1. Al2Ga4As3I3 (space group Cm): PBEsol+D3(BJ) (remark: doubtful: it includes the strain energy of another functional's geometry) energy of mixing ΔE$_{mix}$ (reference states: Ga$_{2}$AsI and Al$_{2}$AsI, both in space group Cm) -11.33 meV atom⁻¹